Simulation summary

| Formula | Case | Method | Remark | Result |
|---|---|---|---|---|
| P42/nmc tetragonal ZrO2 containing 6.25% scandium and 3.12% tungsten on the metal sites | zero stress, one Zr29Sc2WO64 special quasirandom structure (SQS) | r2SCAN+rVV10 | this method missed its lab check | energy relative to the polar Pca21 phase 22.8 meV per formula unit |
| amorphous multicomponent oxide with In, Ga and Zn cations in a mole ratio of 4:1:1 | O atom (of a hydroxyl; neighbours In at 2.09 Å (which has 5 O), In at 2.28 Å (6 O), In at 2.41 Å (6 O); H at 0.972 Å; 0.97 Å from the defect) at interstitial H (charge +1; as a hydroxyl; nearest metals In at 2.5 Å, In at 2.5 Å, In at 2.8 Å, In at 3.0 Å and In at 3.3 Å) | LAK with a full core hole on r2SCAN geometries | such values missed their lab check; a learned potential made the glass | shift of the onset of the O K-edge absorption (relative to the same atom without the defect) 2.29 eV; shift of the centroid of the O K-edge absorption (relative to the same atom without the defect) 0.80 eV |
| Ge (Fd-3m) with Cd on 0.781% of the Ge sites (3.4×10²⁰ cm⁻³) | periodic array of neutral dopants, at the undoped r2SCAN lattice | r2SCAN meta-GGA | not checked against measurements | calculated change in the band gap from the dopants' lattice strain alone -0.012 eV |
| rhombohedral lanthanum aluminum oxide | point defect Br_i, in the lowest-energy configuration along its migration path | r2SCAN meta-GGA | rough, as the host's stress is far from linear; a rival form or path lies close; not checked against measurements | lowest principal value of the elastic dipole (positive if it expands the crystal) (charge -1, Fermi level at the valence band top) 25.0 eV; middle principal value of the elastic dipole (positive if it expands the crystal) (charge -1, Fermi level at the valence band top) 50.3 eV; highest principal value of the elastic dipole (positive if it expands the crystal) (charge -1, Fermi level at the valence band top) 54.1 eV |